compound  space group  case  functional  remark  result  experimental value
Mg2HfV  P4/nmm  -  DFT (r2SCAN)  -  average volume per atom 20.1 Å³ per atom  -
monoclinic Ta12B2N5  Cm, monoclinic  -  DFT (r2SCAN)  -  magnetic moment per atom 0.00 Bohr magnetons per atom  -
B2O3  Cc  -  r²SCAN0  -  heat of formation -2.52 eV atom⁻¹  B2O3 (α, hexagonal, P3121): formation enthalpy -302 kcal/mol (298 K)
monoclinic MnMoO4  Cc, monoclinic  -  r²SCAN+U  -  theoretical band gap 1.80 eV  -
Rh2O3(II)-type Ga2O3  -  -  a fit to the RPA's screening (on r²SCAN's bands)  -  inverse screening length 1.49 Å⁻¹  -
trigonal Bi2UO6  P-3m1, trigonal  -  r²SCANh  -  theoretical band gap 2.47 eV  -
trigonal ScWRe2C3  P3m1, trigonal  -  DFT (r2SCAN)  -  average volume per atom 11.2 Å³ per atom  -
tetragonal ScCoPt2  I4/mmm, tetragonal  -  DFT (r2SCAN)  -  maximum local magnetic moment 2.04 μB; magnetization 0.38 T; magnitude of the spin polarisation of the Fermi-level density of states 35 %; magnetic energy difference ΔE = E_other − EFM (lowest-energy other order) 80 meV per magnetic atom  -
rhombohedral Fe2CrRuO6  R3, rhombohedral  -  r²SCAN+U  -  heat of formation -1.66 eV atom⁻¹  -
tetragonal Fe3Rh4In  P4/mmm, tetragonal  -  DFT (r2SCAN)  -  maximum local magnetic moment 3.46 μB; magnetization 0.00 T; magnitude of the spin polarisation of the Fermi-level density of states 0.00 %; magnetic energy difference ΔE = E_other − EFM (lowest-energy other order) -17 meV per magnetic atom  -
monoclinic FeGa2Ge  P21/c, monoclinic  -  DFT (r2SCAN)  -  magnetic moment per atom 0.00 Bohr magnetons per atom  -
tetragonal CaNi5N4  P4/mmm, tetragonal  -  DFT (r2SCAN)  -  maximum local magnetic moment 0.35 μB; magnetization 0.00 T; magnitude of the spin polarisation of the Fermi-level density of states 0.00 %; magnetic energy difference ΔE = E_other − EFM (lowest-energy other order) -5 meV per magnetic atom  -
triclinic IrWSe5  P-1, triclinic  -  r²SCAN+rVV10  -  heat of formation -0.37 eV atom⁻¹  -
cubic ZnSb2Te4  Fd-3m, cubic  -  HSEsol  the crystal is unstable  exothermicity of the O2 uptake reaction 4.95 eV per molecule  -
trigonal CoPtGa2O6  P-31m, trigonal  -  r²SCAN+U  the magnetic order is undecided  maximum local magnetic moment 2.65 μB; magnetization 0.11 T; magnetic energy difference ΔE = E_other − EFM (lowest-energy other order) 0.0 meV per magnetic atom  -
rhombohedral Ge2Sb2Te5  R-3m, rhombohedral  -  vdW-DF3-opt2  -  theoretical band gap 0.00 eV  Ge2Sb2Te5 (amorphous): optical gap 0.7 eV (optical absorption)
cubic NiIn2  Fm-3m, cubic  -  DFT (r2SCAN)  -  D_calc 8.18 g/cc; energy relative to competing phases 11 meV per atom; cohesive energy 3.34 eV atom⁻¹; DOS at EF 0.43 per eV per atom  -
orthorhombic NiCoIr2O6  Pmn21, orthorhombic  -  r²SCAN+U  -  D_calc 9.57 g/cc; energy relative to competing phases 144 meV per atom; DOS at EF 0.18 per eV per atom  -
Co2Ni2PdAs  Cmcm  -  DFT-PBEsol  -  average volume per atom 12.0 Å³ per atom  -
tetragonal FeCo4Ga3  P4/mmm, tetragonal  (103) surface  DFT (r2SCAN)  -  workfunction 4.42 eV  -
Mn3B  Cmcm  -  DFT (r2SCAN)  -  heat of formation -0.22 eV atom⁻¹  -
monoclinic HfZr2O6  P21/c, monoclinic  -  DFT (r2SCAN)  -  D_calc 7.20 g/cc; energy relative to competing phases 0 meV per atom; cohesive energy 7.63 eV atom⁻¹  -
CuNiO2  C2/m  (10-1) surface  DFT (r2SCAN)  -  VBM depth below vacuum 4.96 eV  -
full-Heusler Co2CrSi  -  (110) surface  DFT (r2SCAN)  -  workfunction 4.64 eV  -